Calculated properties

Mg3S2Te [P63mc] by r²SCAN => heat of formation -1.4 eV per atom
HgZn3Se4 [P-4m2] by PET-OMat-S (machine-learned potential) => heat of formation -0.6 eV per atom
Fr2PdF5 [P4/mmm] by PET-MAD-S 1.6 (machine-learned potential) => lowest Γ-point phonon frequency excluding acoustic modes (imaginary reported as negative) 44.22 1/cm
FePtNi3 [Cmcm], at the lattice parameters of FeCoNi3 by GGA-PBEsol => ⟨dNN⟩ 2.403 Å, ⟨dNN⟩ (Pt site, 12-fold coordination) 2.512 Å
La2Ru3CoAl4 [P-4m2], at the lattice parameters of La2Ru3CoGa4 by r²SCAN => calculated bandgap energy 0.0 eV
Ta3TiW2C3 [P3m1] by r²SCAN => density 13.94 g/cm^3, ⟨dNN⟩ 2.152 Å, a-axis length 3.077 Å, unit cell dimension c 14.45 Å, ⟨dNN⟩ (Ti site, 3-fold coordination) 2.137 Å
ReVS2Se2 [P-6m2], at the lattice parameters of ZrVS2Se2 by rVV10 => net spin moment 0.2 μB per atom
Sn3S3Se2Te [P3m1], (0001) biaxial strain, ε = -1.6% by r2SCAN+D3(BJ) => atomic volume 25 Å3/atom